## initially bare Al(111), then modified (added O: 7.3 per nm²), recoil ejection of AlO from the surface, kick along the outward normal to the group AlO as a whole with ligands that it shared with its neighbours, which has 8 Al-Al, 1 Al-O and 2 O-Al bonds to the surface and whose Al lies 0.70 Å below the highest atom, 0.83 nm² cell at 0 K
r2SCAN+rVV10 on r2SCAN geometries results
remark: the same calculation in r2SCAN missed its lab check on differences between elements' cohesive energies
unrelaxed removal energy of neutral AlO (all atoms fixed): 8.34 eV

## monoclinic IGZO (InGaZnO4) (P2/m, monoclinic), (W_In + Li_Zn) complex, Ga and Zn ordered in rows, charge 0, spin 1, on the In site with 6 O at a mean 2.19 Å, about C1 symmetry, nucleus: In with 6 O at 2.15 to 2.25 Å, 3.3 Å from the atom with the most spin
PBEsol on HSE06 geometries results
remark: sensitive to the k-mesh; the isotropic part lacks core polarization
¹¹⁵In isotropic hyperfine constant: 497 MHz
b(¹¹⁵In) (A∥ = a + 2b): 2.88 MHz